Al2Zn2MgBa in P-3m1, trigonal, neutral Mg vacancy (V_Mg), 24-atom cell, chemical potentials of the pure elements by GGA-PBEsol (remark: doubtful) => defect formation energy 1.2 eV
ordered LiSn0.5Ge0.5S2 in Cm, monoclinic, neutral Ge vacancy (V_Ge), 32-atom cell, chemical potentials of the pure elements by HSE => defect formation energy 3.2 eV
Hf4TiSe10 in P-3m1, neutral Se vacancy (site 5 of 5), 45-atom cell, from the pure elements by r2SCAN+D3(BJ) => defect formation energy 4.1 eV
SnAu2Ti in P4/mmm, tetragonal, neutral Au vacancy (V_Au), 32-atom cell, chemical potentials of the pure elements by HSE (remark: doubtful: it includes the strain energy of another functional's geometry) => defect formation energy 0.9 eV
Al4AgPt3Sr2 in P-4m2, tetragonal, neutral Sr vacancy (V_Sr), 30-atom cell, chemical potentials of the pure elements by r2SCAN+SOC (remark: doubtful: it includes the strain energy of another functional's geometry) => defect formation energy 3.2 eV
MoN in P6_3/mmc, hexagonal, neutral Mo vacancy (V_Mo) (site 2 of 2), supercell of 32 atoms, under nitrogen-rich conditions by PET-OMat-S (machine-learned potential) => defect formation energy -0.9 eV
GaCuLa in P31m, trigonal, neutral Cu vacancy (V_Cu) (next to 3 Ga and 6 La), 27-atom cell, chemical potentials of the pure elements by r2SCAN+SOC (remark: doubtful: it includes the strain energy of another functional's geometry) => defect formation energy 0.1 eV
Cu3AgPt in I4mm, tetragonal, neutral Pt vacancy (V_Pt), 45-atom cell, chemical potentials of the pure elements by HSE (remark: doubtful: it includes the strain energy of another functional's geometry) => defect formation energy 1.5 eV
LiSnBr3, neutral Sn vacancy in a sheet, 20-atom cell, from the pure elements by GGA-PBEsol => defect formation energy 2.1 eV
Bi2Lu2Cs2S in I4/mmm, tetragonal, neutral S vacancy (V_S), 35-atom cell, chemical potentials of the pure elements by HSE (remark: doubtful: it includes the strain energy of another functional's geometry) => defect formation energy 4.4 eV
Cd5MgS6 in P3m1, trigonal, neutral Cd vacancy (V_Cd) (site 3 of 5), 48-atom cell, chemical potentials of the pure elements by GGA-PBEsol => defect formation energy 4.1 eV
Al2Pd5U in Fmmm, orthorhombic, neutral H interstitial (H_i), 32-atom cell, chemical potentials of the pure elements by GGA-PBEsol => defect formation energy 0.4 eV
ZnCs2S2 in Ibam, orthorhombic, neutral He interstitial (He_i), 30-atom cell, chemical potentials of the pure elements by r2SCAN+D3(BJ)-ATM => defect formation energy 0.2 eV
La2Rh4Ge3Si in P-4m2, neutral Ge-on-Si antisite, 40-atom cell, from the pure elements by PET-MAD-S 1.6 (machine-learned potential) => defect formation energy 0.3 eV
Ga6NAs4Sb in Cm, monoclinic, neutral H interstitial (H_i), 36-atom cell, chemical potentials of the pure elements by PET-MAD-S 1.6 (machine-learned potential) => defect formation energy -0.3 eV
Ga12TiY3 in P4/mmm, tetragonal, neutral Ti-on-Y antisite (Ti_Y) (site 1 of 2), 32-atom cell, chemical potentials of the pure elements by r2SCAN+SOC => defect formation energy 1.1 eV